Sr3As2 (P-3m1), same cell size and shape as Ca3As2
functional: DFT (PBEsol)
minimum optical phonon frequency ω_min at the Γ point (imaginary modes negative): 98.52 1/cm

Be3MgTe4 (P-43m)
functional: DFT (PBEsol)
minimum optical phonon frequency ω_min at the Γ point (imaginary modes negative): 74.74 1/cm